Simulation summary

r2SCAN molecular dynamics predicts that the recoil ejection of F from the surface of initially bare cubic TaN(100), then modified (added F: 7.8 per nm²) (kick along the outward normal to the F atom, which has 1 F-Ta bond to the surface and is outermost, 0.77 nm² cell at 0 K) (remark: not checked against measurements; r2SCAN probably overstates the slab's magnetism) has a threshold energy for recoil ejection of 5.97 eV and an E<sub>th</sub>(recoil)/E<sub>removal</sub>(frozen atoms) of 0.99. r2SCAN molecular dynamics gives the recoil ejection of Ge from the surface of H-Ge(100)(2×1) with one Ge-H bond on each dimer atom (kick along the outward normal to the Ge atom, which has 4 Ge-Ge bonds to the surface and lies 2.72 Å below the highest atom, 1.28 nm² cell at 0 K) (remark: this method missed its lab check on differences between elements' cohesive energies; it probably has to squeeze past another atom) a threshold energy for recoil ejection of 10.7 eV and an E<sub>th</sub>(recoil)/E<sub>removal</sub>(frozen atoms) of 1.40. r2SCAN molecular dynamics gives the recoil ejection of Al2Cl5 from the surface of hydroxylated α-Al2O3(0001), with 15.3 bridging OH per nm², then modified (OH replaced by Cl: 15.3 per nm²) (kick along the outward normal to the group Al2Cl5 as a whole, which has 2 Al-Cl bonds to the surface and whose Al lies 1.71 Å below the highest atom, 1.37 nm² cell at 0 K) (remark: not checked against measurements; a weaker kick already tears the group apart; may be off, as the trajectory didn't conserve energy well; it passes close to another atom; a weaker kick sends it skimming sideways, and might free it in the end; the threshold for a recoil of one of its atoms alone could be quite different) a threshold recoil energy at which the Al leaves as Al<sub>3</sub>Cl<sub>9</sub> of 3.31 eV. r2SCAN molecular dynamics gives the recoil ejection of F from the surface of hydrogen-terminated silicon (111) surface (one H per topmost atom) after uptake of 5.2 HF per square nanometer (kick along the outward normal to the F atom, which has 1 F-Si bond to the surface and is outermost, 1.15 nm² cell at 0 K) (remark: this method missed its lab check on differences between elements' cohesive energies) a threshold energy for recoil ejection of 8.51 eV and an E<sub>th</sub>(recoil)/E<sub>removal</sub>(frozen atoms) of 1.26. r2SCAN molecular dynamics predicts that the recoil ejection of H from the surface of hydroxylated m-HfO<sub>2</sub>(-111) (terminal OH 2.3 nm⁻², bridging OH 2.3 nm⁻²) (kick along the outward normal to the H atom, which has 1 H-O bond to the surface and is outermost, 1.31 nm² cell at 0 K) (remark: not checked against measurements) has a threshold energy for recoil ejection of 5.74 eV and an E<sub>th</sub>(recoil)/E<sub>removal</sub>(frozen atoms) of 1.14.